With r2SCAN meta-GGA, we obtain for TlHfS2 (P6_3/mmc) (remark: the magnetic order is undecided) a largest atomic moment of 0.16 μB, a magnetisation of 0.05 T, a size of the spin polarisation at Fermi level of 58 % and a lead of parallel spins over the best other order of 1 meV per magnetic atom.

Calculations on FeNiSb4 (P2/m) with r2SCAN meta-GGA yield a largest atomic moment of 1.47 μB, a magnetisation of 0.00 T, a size of the spin polarisation at Fermi level of 0.0 % and a lead of parallel spins over the best other order of -14 meV per magnetic atom.

Calculations on TiNb16Cu (P-31m) with r2SCAN meta-GGA (remark: the magnetic order is undecided) yield a largest atomic moment of 0.48 μB, a magnetisation of 0.04 T, a size of the spin polarisation at Fermi level of 1 % and a lead of parallel spins over the best other order of 0.1 meV per magnetic atom.

Calculations on CaCuO3 (Pm-3m) with r2SCAN meta-GGA (remark: the magnetic order is undecided) yield a largest atomic moment of 0.08 μB, a magnetisation of 0.05 T, a size of the spin polarisation at Fermi level of 22 % and a lead of parallel spins over the best other order of 1 meV per magnetic atom.

With r2SCAN meta-GGA, we obtain for MgVFe4Si2 (P4/mmm) (remark: the magnetic order is undecided) a largest atomic moment of 0.13 μB, a magnetisation of 0.05 T, a size of the spin polarisation at Fermi level of 47 % and a lead of parallel spins over the best other order of 1 meV per magnetic atom.

Calculations on AcPaPt2P2 (P-3m1) with r2SCAN meta-GGA yield a largest atomic moment of 0.37 μB, a magnetisation of 0.00 T, a size of the spin polarisation at Fermi level of 0.0 % and a lead of parallel spins over the best other order of -6 meV per magnetic atom.

Calculations on MnSbS2Br (C2/m) with r2SCAN+rVV10 yield a largest atomic moment of 4.38 μB, a magnetisation of 0.00 T and a lead of parallel spins over the best other order of -28 meV per magnetic atom.

With r2SCAN meta-GGA, we obtain for Zr3Ru2Rh4B6 (P1) (remark: the magnetic order is undecided) a largest atomic moment of 0.12 μB, a magnetisation of 0.02 T, a size of the spin polarisation at Fermi level of 4 % and a lead of parallel spins over the best other order of 0.0 meV per magnetic atom.

Calculations on Bi2NiFeO6 (R3) with r2SCAN+U yield a largest atomic moment of 3.91 μB, a magnetisation of 0.00 T and a lead of parallel spins over the best other order of -125 meV per magnetic atom.

Calculations on rhombohedral perovskite LaNiO3 with r2SCAN meta-GGA yield a largest atomic moment of 0.98 μB, a magnetisation of 0.21 T, a size of the spin polarisation at Fermi level of 100 % and a lead of parallel spins over the best other order of 13 meV per magnetic atom.

With r2SCAN+U, we obtain for Li2CrO3 (Fddd) a largest atomic moment of 1.67 μB, a magnetisation of 0.00 T and a lead of parallel spins over the best other order of -9 meV per magnetic atom.

Calculations on Sc4Fe7Ge6 (Im-3m) with r2SCAN meta-GGA yield a largest atomic moment of 2.53 μB, a magnetisation of 0.39 T, a size of the spin polarisation at Fermi level of 2 % and a lead of parallel spins over the best other order of -67 meV per magnetic atom.